bare (1̄11)-oriented monoclinic ZrO₂ surface, ordered monolayer of the phosphonic acid C10H6F17O3P (R-PO(OH)2 → RPO3H* + H*, R = 1H,1H,2H,2H-perfluorodecyl, H* on a surface anion), coverage 2.25 molecules nm⁻², 1 per surface cell by optB88-vdW on rev-vdW-DF2 geometries (remark: this kind of calculation missed its lab check; such changes were mostly too negative; protons moved, so the layer isn't quite the equation's product) -> coating-induced vacuum level shift without band bending 0.19 eV
polar orthorhombic (Pca21) Hf₀.₂₅Zr₀.₇₅O₂ with Ce on 6.25% of the cation sites, cell relaxed to zero stress, single Zr₂₃Hf₇Ce₂O₆₄ SQS, lowest-energy polarization inversion path found with no imposed uniformity, 32 f.u. by r²SCAN (remark: not checked against measurements; its saddle is one of uniform reversal) -> energy barrier to polarisation reversal, ΔEb 38.6 meV per formula unit